DFT results

Within r2SCAN meta-GGA, a Ti5Ir6Zn(001) slab [No. 71] (12.3 Å slab) is found to have a workfunction of 4.66 eV.
Within HSE06 hybrid DFT, the (110) surface of Zr2TiCu [P4/mmm] (10.8 Å film) is found to have a workfunction of 3.85 eV.
The (001) surface of RuAl3 [P42/mnm] (9.8 Å film) was studied in DFT (PBEsol), where its workfunction equals 3.99 eV.
The (001) surface of Ca3Mg4 [I4/mmm] (14.7 Å film) was studied in r2SCAN meta-GGA (remark: doubtful), where its workfunction equals 2.86 eV.
The (110) surface of V3PdCu [I4mm] (8.5 Å film) was studied in optB86b-vdW, where its workfunction equals 4.84 eV.
a Co3Pt(100) slab [No. 139] (3.6 Å slab) was studied in r2SCAN+SOC, where its workfunction equals 4.72 eV.
a La3RhNi2Sn3(10-10) slab [No. 189] (12.8 Å slab) was studied in HSE06 hybrid DFT, where its workfunction equals 2.66 eV.
A thin (110)-oriented layer of Ti2NbRu3 (around 9 Å thick, {110} surface in the parent cubic setting, substitutional Al on the outermost Ru sites) was studied in HISS, where its workfunction equals 4.56 eV.
Within vdW-DF2, the (110) surface of La4YSe5 [I4/mmm] (8.9 Å film) is found to have a workfunction of 2.81 eV.
A (100) film of Cu8Al (about 8 Å thick ({110} on the underlying cubic axes), with Ni for the outermost Cu) was studied in DFT-LDA, where its workfunction equals 4.76 eV.
a Zn3Al(11-20) slab [No. 166] (8.4 Å slab) was studied in r2SCAN meta-GGA, where its workfunction equals 4.33 eV.
Within r2SCAN+rVV10, a nanosheet of NbMo3S8 is found to have a workfunction of 6.10 eV.
a Mg3Pd3Ga2(001) slab [No. 63] (13.1 Å slab) was studied in DFT (PBEsol), where its workfunction equals 4.42 eV.
Within r2SCAN+rVV10, a HfTiNi2(010) slab [No. 11] (9.9 Å slab) is found to have a workfunction of 4.23 eV.
The (100) surface of Pt2GeSn [Pmmn] (7.9 Å film) was studied in rVV10, where its workfunction equals 4.80 eV.
Within HSE06 hybrid DFT, a CoNi2(001) slab [No. 71] (14.7 Å slab) (remark: doubtful: the cells may be in different spin or electronic states, so their differences needn't come from the stated change) is found to have a workfunction of 4.01 eV.
Within DFT (PBEsol), a thin (010)-oriented layer of Hf5TaC6 (~15 Å slab cut parallel to the {110} planes of the cubic parent structure) is found to have a workfunction of 3.48 eV.
Within DFT (PBEsol), the (101) surface of Ti5GaSb2 [I4/mcm] (11.5 Å film) is found to have a workfunction of 3.86 eV.
an AuAg2SiSe4(100) slab [No. 121] (14.4 Å slab) was studied in BEEF-vdW, where its workfunction equals 5.92 eV.
Within HSE06 hybrid DFT, a thin (100)-oriented layer of La3B2N4 (with a thickness of about 7 Å) is found to have a workfunction of 2.82 eV.
Within HSE03, a thin (110)-oriented layer of K2NaZnF6 (t ≈ 9 Å, outermost F atoms replaced with Cl) (remark: doubtful) is found to have a workfunction of 6.08 eV.
a ZrTiB4(11-20) slab [No. 191] (9.3 Å slab) was studied in r2SCAN meta-GGA, where its workfunction equals 4.21 eV.
Within DFT (PBEsol), the (10-10) surface of ZrNi3Ge2 [P63/mmc] (10.3 Å film) is found to have a workfunction of 4.71 eV.
Within vdW-DF3-opt1, a VPd2Cu(110) slab [No. 123] (9.6 Å slab) is found to have a workfunction of 4.87 eV.
an Y3Cu2(110) slab [No. 65] (4.2 Å slab) was studied in r2SCAN meta-GGA, where its workfunction equals 3.03 eV.
Within BLYP, a HfZrTi2N4(11-20) slab [No. 166] (7.8 Å slab) is found to have a workfunction of 2.39 eV.
Within WC, a thin (100)-oriented layer of CaScSe2 (around 8 Å thick, {110} surface in the parent cubic setting, substitutional Sr on the outermost Ca sites) is found to have a workfunction of 2.28 eV.
Within DFT (PBEsol), a Ca2Au2Al(100) slab [No. 15] (14.8 Å slab) is found to have a workfunction of 2.81 eV.
a Ti6CN2O3(100) slab [No. 12] (6.4 Å slab) was studied in r2SCAN meta-GGA, where its workfunction equals 2.32 eV.
Within r2SCAN meta-GGA, a Sc2NS(11-20) slab [No. 194] (5.0 Å slab) is found to have a workfunction of 2.64 eV.
The (100) surface of MgSc2Sn2 [P4/mbm] (7.4 Å film) was studied in v2-sregTM, where its workfunction equals 3.56 eV.
Within DFT (PBEsol), the (100) surface of Rh2PtIn [I4/mmm] (6.0 Å film) is found to have a workfunction of 4.96 eV.